[DFT-PBEsol] ZrTiC2(11-20) (space group R-3m), 8.0 Å thin film: work function = 3.75 eV